Calculations on In substituting for Hf near the a-HfO$_{2}$/a-InGaZnO$_{4}$ interface (interface 1, depth 5.7 Å into a-HfO$_{2}$, 7 oxygen neighbors) with HSE06 (remark: one site in one model) yield a net spin moment (charge state 0) of 1 μB, a length of the In atom's shortest bond, to O (charge state 0) of 2.026 Å, an intrinsic atomic orbital (IAO) charge of the In atom (charge state 0) of 1.15 e and a largest Hirshfeld spin of one atom, on O (charge state 0) of 0.64 μB.
Calculations on one Si atom on free-standing single-layer 1H-MoS$_{2}$ with an opposite-face S divacancy of minimal separation (permeation TS) with r²SCAN+rVV10 (remark: bonds of the sheet break open) yield a net spin moment of 4 μB.
With HSE06, we obtain for O-deficient site (V_O) with added N close to the a-Al$_{2}$O$_{3}$/a-InGa$_{3}$Zn$_{2}$O$_{8}$ interface (1.2 Å into the a-Al$_{2}$O$_{3}$ from interface 1) (remark: one site in one model; the passivant doesn't stay bonded at the defect) a net spin moment (charge state +4) of 1 μB, a length of the N atom's shortest bond, to O (charge state +4) of 1.140 Å, an intrinsic atomic orbital (IAO) charge of the N atom (charge state +4) of 0.18 e and a largest Hirshfeld spin of one atom, on N (charge state +4) of 0.60 μB.
With HSE06, we obtain for Zn substituting for Hf near the a-HfO$_{2}$/a-InGaZn$_{4}$O$_{7}$ interface (interface 1, depth 1.7 Å into a-HfO$_{2}$, 7 oxygen neighbors) (remark: one site in one model) a net spin moment (charge state -1) of 1 μB, a length of the Zn atom's shortest bond, to O (charge state -1) of 1.876 Å, an intrinsic atomic orbital (IAO) charge of the Zn atom (charge state -1) of 1.49 e and a largest Hirshfeld spin of one atom, on O (charge state -1) of 0.47 μB.
With HSE06, we obtain for In substituting for Al near the a-Al$_{2}$O$_{3}$/a-In$_{3}$GaZn$_{2}$O$_{8}$ interface (interface 2, depth 1.1 Å into a-Al$_{2}$O$_{3}$, 4 oxygen neighbors) (remark: one site in one model) a net spin moment (charge state 0) of 0.00 μB, a length of the In atom's shortest bond, to O (charge state 0) of 2.054 Å and an intrinsic atomic orbital (IAO) charge of the In atom (charge state 0) of 1.26 e.
With HSE06, we obtain for interstitial Si near the interface of SiO2 on Si(001) (model 3) (4.2 Å into the amorphous SiO2 from interface 1, bonded to 4 O at charge +2, bonded to 3 O + 1 Si at charge 0) (remark: one site in one model; the defect moves or rebonds away from this site) a net spin moment (charge state 0) of 0.00 μB, a length of the Si atom's shortest bond, to O (charge state 0) of 1.639 Å and an intrinsic atomic orbital (IAO) charge of the Si atom (charge state 0) of 1.36 e.
With HSE06, we obtain for vacant Al site near the boundary between Al$_{2}$O$_{3}$ and Al$_{0.25}$Ga$_{0.75}$N(0001) (d = 6.0 Å from interface 1 into Al$_{0.25}$Ga$_{0.75}$N, (0001) Ga-face of Al$_{0.25}$Ga$_{0.75}$N abutting Al$_{2}$O$_{3}$, NN: 4 N) (remark: one site in one model; the defect moves or rebonds away from this site) a net spin moment (charge state +3) of 0.00 μB and a shortest distance across the vacancy, N-N (charge state +3) of 1.27 Å.
Calculations on Si_Ge in a puckered GeSe single layer without substrate with HSE06 (remark: such sites, shapes and spins missed their lab check) yield a net spin moment (charge -2) of 0.0 μB, a distance from the Si atom to its nearest neighbour, Se (charge -2) of 2.26 Å and a Bader charge of the Si atom (charge -2) of 1.39 e.
Calculations on interstitial-type O defect near the boundary of non-crystalline HfO$_{2}$ on non-crystalline In$_{3}$GaZn$_{2}$O$_{8}$ (0.5 Å deep in amorphous In$_{3}$GaZn$_{2}$O$_{8}$ measured from interface 2, 0 state with 1 Hf, 1 O and 2 Zn neighbours, -2 state with 2 Hf and 1 Zn neighbours) with HSE06 (remark: one site in one model; the defect moves or rebonds away from this site) yield a net spin moment (charge state -1) of 1 μB, a length of the O atom's shortest bond, to Zn (charge state -1) of 1.983 Å, an intrinsic atomic orbital (IAO) charge of the O atom (charge state -1) of -0.87 e and a largest Hirshfeld spin of one atom, on O (charge state -1) of 0.61 μB.
Calculations on a Si vacancy with added 3 H near the interface of nitrided SiO2 on 4H-SiC(11-20) (2.2 Å into the 4H-SiC from interface 1) with HSE06 (remark: one site in one model) yield a net spin moment (charge state -1) of 0.00 μB.
With HSE06, we obtain for vacant In site near the boundary between Al$_{2}$O$_{3}$ and In$_{0.5}$Ga$_{0.5}$As(110) (distance 2.6 Å into In$_{0.5}$Ga$_{0.5}$As from interface 2, (110) lower face of In$_{0.5}$Ga$_{0.5}$As meeting Al$_{2}$O$_{3}$, site coordinated by 4 As) (remark: one site in one model; the carrier is trapped on other atoms nearby; the defect moves or rebonds away from this site) a net spin moment (charge state -2) of 1 μB, a shortest distance across the vacancy, As-As (charge state -2) of 3.45 Å and a largest Hirshfeld spin of one atom, on Ga (charge state -2) of 0.34 μB.
Calculations on an N vacancy with added OH near the interface of Si3N4 on Si(001) (0.1 Å into the Si from interface 1) with HSE06 (remark: one site in one model; the passivant doesn't stay bonded at the defect) yield a net spin moment (charge state 0) of 0.00 μB.
Calculations on a Si vacancy with added H near the interface of HfO2/SiO2 on Si(001) (3.0 Å deep in Si, interface 1, top SiO$_{2}$/Si(001) interface) with HSE06 (remark: one site in one model) yield a net spin moment (charge state -2) of 1 μB, a length of the H atom's shortest bond, to Si (charge state -2) of 1.502 Å, an intrinsic atomic orbital (IAO) charge of the H atom (charge state -2) of -0.05 e and a largest Hirshfeld spin of one atom, on Si (charge state -2) of 0.28 μB.
Calculations on interstitial oxygen near the interfaces of SiO$_{2}$ with the two polar faces of Al$_{0.25}$Ga$_{0.75}$N (0.3 Å into the amorphous SiO2 from interface 2, the N face, (000-1), of Al0.25Ga0.75N against SiO2, bonded to 1 Ga + 1 O + 1 Si at charge +2, bonded to 1 Ga + 1 Si at charge -2) with HSE06 (remark: one site in one model; the defect moves or rebonds away from this site) yield a net spin moment (charge state 0) of 0.00 μB, a length of the O atom's shortest bond, to Si (charge state 0) of 1.590 Å and an intrinsic atomic orbital (IAO) charge of the O atom (charge state 0) of -0.86 e.
With HSE06, we obtain for near-interfacial V_O in an amorphous La$_{2}$O$_{3}$/SiO$_{2}$ bilayer, both layers amorphous (interface 1, depth 6.0 Å into a-SiO$_{2}$, 2 silicon neighbors) (remark: one site in one model) a net spin moment (charge state -2) of 0.00 μB and a shortest distance across the vacancy, Si-Si (charge state -2) of 5.28 Å.
Calculations on 2 H at a regular Si–Si bond near the interface of SiO$_{2}$ on Si$_{0.75}$Ge$_{0.25}$(001) held at the Si lattice constant by strain (1.6 Å from interface 1 on the Si$_{0.75}$Ge$_{0.25}$ side) with HSE06 (remark: one site in one model; the defect moves or rebonds away from this site) yield a net spin moment (charge state +2) of 0.00 μB.